Simulation summary

arsenic-tellurium-selenium-sulfur glass (27 at.% As, 18 at.% Te, 47 at.% Se and 8 at.% S) was studied in r²SCAN+rVV10 (remark: a learned potential made the glass), where its dens. equals 4.581 g/cm^3, its Young's modulus equals 16.288 GPa, its average CN equals 2.305, its mean bond distance equals 2.465 Å and its formation energy per atom equals 0.011 eV atom⁻¹.